{"compound": "cubic V4Co4SiGe3", "space_group": "P-43m", "method": "HSE06", "ρ_calc [g cm⁻³]": 7.163, "average distance from each atom to its closest neighbor [angstrom]": 2.336, "unit-cell edge length a [angstrom]": 5.416, "average distance from Ge to its 4 nearest neighbors [angstrom]": 2.355, "average distance from Si to its 4 nearest neighbors [angstrom]": 2.317}
{"compound": "orthorhombic Ga4PAs2N", "space_group": "Amm2", "method": "r²SCAN", "ρ_calc [g cm⁻³]": 5.182, "average distance from each atom to its closest neighbor [angstrom]": 2.197, "unit-cell edge length a [angstrom]": 3.772, "cell parameter along the b axis [angstrom]": 7.546, "lattice constant c [angstrom]": 10.67, "mean bond length between the N site and its 4 nearest neighbours [angstrom]": 2.110}
{"compound": "tetragonal NiAu2In", "space_group": "P4/mmm", "method": "r²SCAN", "ρ_calc [g cm⁻³]": 14.19, "average distance from each atom to its closest neighbor [angstrom]": 2.732, "unit-cell edge length a [angstrom]": 3.203, "lattice constant c [angstrom]": 6.472, "mean bond length between the In site and its 12 nearest neighbours [angstrom]": 3.001}
{"compound": "tetragonal In4C2SSe", "space_group": "I-4", "method": "r²SCAN", "ρ_calc [g cm⁻³]": 5.758, "average distance from each atom to its closest neighbor [angstrom]": 2.305, "unit-cell edge length a [angstrom]": 5.641, "lattice constant c [angstrom]": 10.77, "mean bond length between the In site and its 2 nearest neighbours [angstrom]": 2.181}
{"compound": "rhombohedral W3N2", "space_group": "R-3m", "method": "r²SCAN", "ρ_calc [g cm⁻³]": 17.06, "average distance from each atom to its closest neighbor [angstrom]": 2.163, "unit-cell edge length a [angstrom]": 2.839, "lattice constant c [angstrom]": 24.25, "d_avg (W site to first-shell neighbours) [angstrom]": 2.181}
{"compound": "rhombohedral MgGeS2", "space_group": "R-3m", "method": "PBEsol", "ρ_calc [g cm⁻³]": 3.599, "average distance from each atom to its closest neighbor [angstrom]": 2.630, "unit-cell edge length a [angstrom]": 3.750, "lattice constant c [angstrom]": 18.30, "mean bond length between the S site and its 6 nearest neighbours [angstrom]": 2.649}
{"compound": "monoclinic Al2Ga2N3As", "space_group": "Cm", "method": "r²SCAN", "ρ_calc [g cm⁻³]": 4.826, "average distance from each atom to its closest neighbor [angstrom]": 1.998, "unit-cell edge length a [angstrom]": 12.38, "cell parameter along the b axis [angstrom]": 3.347, "lattice constant c [angstrom]": 5.819, "cell angle beta (conventional cell) [deg]": 117.7}
{"compound": "monoclinic Li2CrOF5", "space_group": "Cm", "method": "r²SCAN", "ρ_calc [g cm⁻³]": 2.939, "average distance from each atom to its closest neighbor [angstrom]": 1.772, "unit-cell edge length a [angstrom]": 4.994, "cell parameter along the b axis [angstrom]": 8.855, "lattice constant c [angstrom]": 4.744, "cell angle beta (conventional cell) [deg]": 107.7}